Calculated properties

r2SCAN+D4 run on NH3Br [Cm] finished: formation energy = -0.34 eV/atom; vs observed: N2H5Br(HBr) (solid): formation enthalpy -64.8 kcal/mol, or -0.281 eV/atom (298 K)
DFT (r2SCAN) run on KIrIn2 [Cmcm] finished: net magnetic moment = 0.00 μB/atom
hybrid DFT (HSE06) run on SrBaCs2I6 [R3, #146] finished: calculated least direct gap = 4.88 eV
DFT (r2SCAN) run on Li3RhH6 [P21/c] finished: net magnetic moment = 0.00 μB/atom
hybrid DFT (HSE06) run on Pd2SeS4 [Cmcm, #63] finished: calculated least direct gap = 1.32 eV
DFT (r2SCAN) run on Ni2CaLiP2 [P-3m1, #164] finished: net magnetic moment = 0.00 μB/atom
r2SCAN+rVV10 run on ZnCu2O3 [F222, #22] finished: net magnetic moment = 0.00 μB/atom
DFT (PBE) run on Fe2Ti2ScSi3 [Cmcm, #63] finished: density = 4.84 g/cm³, energy above competing phases = 74 meV/atom, cohesive energy = 5.46 eV/atom, states at Fermi level = 0.90 per eV per atom
r2SCAN+U run on CoCuO3 [P1, #1] finished: density = 6.30 g/cm³
r2SCAN+rVV10 run on SiPN3 [Pna2_1, #33] finished: density = 3.01 g/cm³, cohesive energy = 5.41 eV/atom
r2SCAN+rVV10 run on Nb3Cs2O5Cl7 [C2/c, #15] finished: density = 3.64 g/cm³, energy above competing phases = -24 meV/atom, cohesive energy = 5.06 eV/atom
hybrid DFT (HSE06) run on Zn2NF [I4_1/amd, #141] finished: calculated band gap = 1.66 eV; vs observed: Zn2NF (phase not stated): band gap 2.8 eV